Calculated properties

According to LAK on r²SCAN geometries, a Ga atom (bonded to 4 O at 1.83 to 1.89 Å) (the highest in coupling of 3 such) in In-Ga-O in the amorphous phase (In:Ga at. ratio 1:5) (undefected host, quenched structure no. 1) (remark: such values missed their lab check; a learned potential made the glass) has a gallium-71 quadrupolar coupling C_Q of 17.7 MHz.
According to HSE06-D3//r²SCAN+rVV10, EtCOOH adsorbed on Si(100)-(2×1), with one Cl on each dimer atom (coverage 0.85 per nm², reacted: 1 of its O on 1 Si, 1 of its C on 1 Si, inserted into a surface bond, and in the surface 1 Si-Si bond opened) (remark: not checked against measurements; other products may be lower) has an adsorption energy with surface reaction, referenced to the gas-phase molecule (exothermic negative) of -0.26 eV.
According to HSE06 on r²SCAN geometries, an In atom (bonded to 5 O; 3.15 Å from the defect) at interstitial H (charge -1; as H on metal; nearest metals Zn at 1.8 Å, In at 1.9 Å, Ga at 2.9 Å, Zn at 3.1 Å and In at 3.1 Å) in amorphous 3:2:1 indium-gallium-zinc oxide (remark: such values missed their lab check, which had only other elements; a learned potential made the glass; usually not the lowest form at this charge) has a ¹¹⁵In nuclear quadrupole coupling constant (C_Q) of 217 MHz.
According to ωB97M-V//ωB97X-D3(BJ), the gas-phase reaction e + Rh(PH₃) → Rh⁺ + PH₃ + 2e (remark: not checked against measurements; an atom's spin-orbit lowering may be too small) has a thermodynamic energy threshold E_thr at 0 K of 9.01 eV.
At the ωB97X-D3(BJ) level, the gas-phase abstraction Rh(C2H4)2(acac) + CH3 → Rh(CH3C(O)CHC(CH2)O)(C2H4)2 + CH4 (acac: acetylacetonate) shows a q_Rh (Hirshfeld, product 1) of 0.36 e, a r_C–H (new bond in product 2) of 1.10 angstrom, a Mayer bond order of the new C-H bond in the second product of 1.00 and a partial atomic charge of carbon in the second product (Hirshfeld method) of -0.17 e.
According to r2SCAN, magnesium monoxide [Fm3̄m, no. 225] (tensile axis ∥ [100], all other σ_ij = 0) (remark: past the first instability in r2SCAN) has a smallest Christoffel matrix eigenvalue ρv² over all directions at 12.5% tensile strain of 30.6 GPa and a smallest Christoffel matrix eigenvalue ρv² over all directions at 15% tensile strain of 16.7 GPa.
According to r²SCAN-D4 on a saddle from the learned potential OrbMol-v2, the homogeneous gas reaction TiI₄ + SiH₂ → Ti(SiH₂I)I₃ (bond insertion) (remark: not checked against measurements; DFT didn't confirm this saddle) has an E_el(TS) − E_el(separated reactants) for singlet step 2 of 2 of -182.7 kJ/mol.
According to PBE0-D3(BJ) on r²SCAN+rVV10 geometries, one H2 molecule in amorphous SiO_x (x = 1.75) in a supercell of composition Si₄₀O₇₀ (diffusion bottleneck of a single cell, in an Si7O6 ring, centered 2.45 Å from the closest atom of the guest-free glass, closest contact d(H–O) = 2.58 Å) (remark: not checked against measurements; the glass is a bond-switching model) has an activation energy for permeation, from the gas phase to the top of the easiest path through the glass of 0.09 eV and a diffusion activation energy E_D (maximum along the most favourable pathway through the glass, measured from the most stable site) of 0.24 eV.
According to ωB97X-D3(BJ), gaseous SiCl2Br⁺ (singlet, cation of: bromodichlorosilyl radical) has a stockholder (Hirshfeld) charge on Si of 0.57 e, a Hirshfeld partial charge on each chlorine atom of 0.12 e and a stockholder (Hirshfeld) charge on Br of 0.19 e.
At the HSE06 level, interstitial H next to interstitial H in beta-Si3N4 [P63/m] (charge -1, spin 1/2, about Cs symmetry, nucleus: Si with 4 N at 1.71 to 1.73 Å, 3.13 Å from the atom with the most spin, mean of 2 alike) (remark: this charge is never the stable one; the isotropic part lacks core polarization) shows a weakest principal silicon-29 hyperfine coupling of -83.8 MHz, a ²⁹Si principal hyperfine coupling constant (intermediate in magnitude) of -84.2 MHz and a largest-magnitude principal value of the ²⁹Si hyperfine tensor of -95.4 MHz.
According to a collision-limit estimate on CCSD(T)//PBE0-D3(BJ), the gas-phase reaction InHMe2 → InHMe + Me (remark: not checked against measurements) has an upper bound on log10(k∞/s⁻¹) at 200 °C of -11.5, an upper bound on log10(k∞/s⁻¹) at 300 °C of -6.4 and an upper bound on log10(k∞/s⁻¹) at 400 °C of -2.7.
According to HSE06 on r²SCAN geometries, an In atom (bonded to 5 O and 1 H; to 5 O without the defect; 2.33 Å from the defect) at interstitial H (charge -1; as H on metal; nearest metals In at 1.9 Å, In at 2.3 Å, Zn at 2.6 Å, Zn at 2.9 Å and In at 3.2 Å) in In-Zn-O in the amorphous phase (In:Zn at. ratio 5:1) (remark: such values missed their lab check, which had only other elements; a learned potential made the glass; usually not the lowest form at this charge) has a ¹¹⁵In nuclear quadrupole coupling constant (C_Q) of -246 MHz.
According to ωB97M-V/SMD//B3LYP-D4, the aqueous In(OH)₂(H₂O)-OIn(OH)₂(H₂O) + HF + H₃O⁺ reaction (In–O cleavage, In₂O₃ cluster model) (3 extra explicit H2O, [preassociated etchant] = 1 M, via initial coordination of the entering group to the metal) (remark: this method missed its lab check; includes the metal's uptake of water; the metal may hold too few waters; forms with a further bridge, which can be much lower, were left out) has a Gibbs energy change ΔG for forming the prereaction complex from the separated reactants at 25 °C of -134.1 kJ/mol, a Gibbs free energy of the first transition state (In-F bond formation) relative to the separated reactants at 25 °C of -96.1 kJ/mol, a G(intermediate) − G(separated reactants) at 25 °C (bond intact, new non-aqua ligand on the metal) of -133.0 kJ/mol, a G_rel of transition state 2 (H transfer and In–O bond rupture, 25 °C, zero at the isolated reactants) of -69.6 kJ/mol and a relative free energy of the product complex (PC) at 25 °C, with the sum of the isolated reactants set to zero of -85.3 kJ/mol.
According to r2SCAN, lanthanum- and silicon-doped Pca2_1 HfO₂ with the two dopants on 6.25% and 3.12% of the cation sites respectively and 1.56% of the O sites vacant for charge compensation (zero external stress, random alloy modelled by one Hf₂₉La₂SiO₆₃ SQS) (remark: not checked against measurements; a more distorted form of the stress-free polar phase is lower) has an a-axis lattice constant of 5.287 angstrom, a lattice parameter b of 5.073 angstrom and a lattice constant c of 5.101 angstrom.
At the ωB97M-V//PBE0-D3(BJ) level, the gas-phase reaction ZrI4 + HF → ZrFI3 + HI (remark: not checked against measurements; the barrier from the reactants' complex may be much higher) shows a Δ‡H (one step, 298 K, from separated reactants) of 4.8 kJ/mol, a G_TS − ΣG(separated reactants) at 298 K and 1 bar, one step of 42 kJ/mol, a G_TS − ΣG(separated reactants) at 500 K and 1 bar, one step of 68 kJ/mol and a G_TS − ΣG(separated reactants) at 700 K and 1 bar, one step of 94 kJ/mol.
According to HSE06 on r²SCAN geometries, an O atom (bonded to 2 Ga and 1 Zn; 3.95 Å from the defect) at an O vacancy holding one H (charge +1; as H on metal; the missing O was bonded to 2 Ga and 1 Zn; nearest metals Ga at 1.8 Å, Zn at 2.0 Å, Ga at 2.5 Å, Zn at 3.1 Å and Ga at 3.3 Å) in Ga-Zn-O in the amorphous phase (Ga:Zn at. ratio 2:1) (remark: such values missed their lab check; a learned potential made the glass) has a ¹⁷O quadrupole coupling constant (C_Q) of 6.25 MHz.